| formula | symmetry | system | functional | result |
|---|---|---|---|---|
| Cr3Si-type Ti$_{3}$Pt | - | - | DFT (PBE) | shear modulus 57 GPa; Young modulus 153 GPa |
| LaAcFe2O6 | R-3 | - | r²SCAN+rVV10 | formation energy from the elements -2.9 eV/atom |
| AuSbF$_{8}$ | P-1 | - | r²SCAN+rVV10 | calculated E$_{g}$ (direct) 2.65 eV |
| AgLaOS | P4/nmm | - | hybrid DFT (HSE06) | formation energy from the elements -2.1 eV/atom |
| TiCrCo$_{2}$Si$_{2}$ | I-42d | - | DFT (r2SCAN) | formation energy from the elements -0.4 eV/atom |
| LiPd2F6 | C2/c | - | DFT (r2SCAN) | largest site-resolved magnetic moment 1.31 μB; magnetization 0.00 T; energy of the lowest non-ferromagnetic order relative to the ferromagnetic state -49 meV per magnetic atom |
| LiBeSb | P6$_{3}$mc | - | HSEsol | calculated bandgap 1.2 eV |
| CsBa2Nb3O10 | P4/mmm | - | evGW0 from r²SCAN | lowest direct quasiparticle bandgap at the evGW₀ level 3.75 eV |
| MoF$_{3}$ | R-3c | - | DFT (r2SCAN) | weak magnetisation μ0M 33.3 mT |
| distorted inverse spinel LiCuVO$_{4}$ | - | ion: Li, by: vacancy | the learned potential PET-OMat (on structures that it relaxed and DFT didn't) | E$_{m}$ for Li vacancy migration (ML potential) 0.38 eV; ML-potential V_Li diffusion barrier E$_{mig}$ for transport in all three directions 2.97 eV |
| NiCuSi | P-62m | - | DFT (r2SCAN) | compression modulus 176 GPa |
| CaPt(CN)$_{2}$ | Amm2 | compare: mixture | PBEsol against the same mixture | energy above the competing phase assemblage at the GGA-PBEsol level 309 meV atom⁻¹ |
| Mn$_{3}$AsS$_{2}$ | Cmcm | - | DFT (r2SCAN) | atomic volume 17 Å3/atom |
| ScB$_{3}$O$_{6}$ | P6$_{3}$/m | - | DFT (r2SCAN) | crystal density 2.23 g/cm³; energy relative to the most stable decomposition products 68 meV atom⁻¹; cohesive energy 6.81 eV/atom |
| LuPaO$_{4}$ | P4/mmm | - | DFT (r2SCAN) | formation energy from the elements -4.0 eV/atom |
| MgAlGe | P4/nmm | - | DFT (r2SCAN) | atomic volume 19 Å3/atom |
| CoFe$_{4}$O$_{8}$ | R3m | - | r²SCAN+U | crystal density 4.81 g/cm³; energy relative to the most stable decomposition products 129 meV atom⁻¹ |
| Hg$_{4}$MnTe$_{5}$ | I-4 | - | r²SCAN+rVV10 | formation energy from the elements -0.2 eV/atom |
| LaMg$_{2}$Cu | Cmcm | - | DFT (r2SCAN) | calculated bandgap 0.0 eV |
| ScP$_{2}$ | P2$_{1}$/c | - | DFT (r2SCAN) | crystal density 3.47 g/cm³; energy relative to the most stable decomposition products 84 meV atom⁻¹; cohesive energy 4.64 eV/atom; DOS at the Fermi level 0.05 per eV per atom |
| GdBi$_{3}$O$_{6}$ | P2$_{1}$/m | - | r²SCAN+rVV10 | crystal density 8.86 g/cm³; cohesive energy 4.81 eV/atom |
| Cs$_{3}$Sn$_{2}$Cl$_{7}$ | Fmm2 | - | r²SCAN+rVV10 | total magnetic moment per atom 0.0 μB/atom |
| CaCr$_{3}$O$_{4}$ | Pm-3n | - | r²SCAN+U | largest site-resolved magnetic moment 2.83 μB; magnetization 0.00 T; energy of the lowest non-ferromagnetic order relative to the ferromagnetic state -345 meV per magnetic atom |
| Heusler LuPd2In | Fm-3m | - | DFT (r2SCAN) | compression modulus 124 GPa |